Q: What does B2GP-PLYP-D3(BJ)//ωB97X-D3(BJ) give for the gas-phase dissociative electron attachment e⁻ + SiF2(NHtBu) → SiF(NHtBu)⁻ + F (remark: not checked against measurements)?
A: The thermodynamic threshold energy at 0 K is 4.84 eV.